Simulation summary

Within r²SCAN+rVV10, Y$_2$Te$_3$ (Fddd) is found to have a shear modulus of 23 GPa and a Young's modulus of 57 GPa.
Within r2SCAN meta-GGA, Ir$_8$Ni$_{15}$B$_6$ (Fm$\bar{3}$m) is found to have a shear modulus of 52 GPa and a Young's modulus of 146 GPa.
Cr$_2$KTe$_4$ (R$\bar{3}$m) was studied in r²SCAN+rVV10, where its shear modulus equals 14 GPa and its Young's modulus equals 36 GPa.
Within r2SCAN meta-GGA, NaSc2Mg2B6 (P-6m2) is found to have a shear modulus of 55 GPa and a Young's modulus of 138 GPa.
CdCoS₂ (Pna2₁) was studied in r²SCAN+rVV10, where its shear modulus equals 23 GPa and its Young's modulus equals 62 GPa.
SnThBaO (P4/nmm) was studied in r²SCAN+rVV10, where its shear modulus equals 30 GPa and its Young's modulus equals 76 GPa.
Within r²SCAN+rVV10, Mg$_3$Se$_2$S (C2) is found to have a shear modulus of 18 GPa and a Young's modulus of 49 GPa.
Ir$_8$SrO$_{20}$ (P$\bar{4}$2$_1$m) was studied in r2SCAN meta-GGA, where its shear modulus equals 56 GPa and its Young's modulus equals 149 GPa.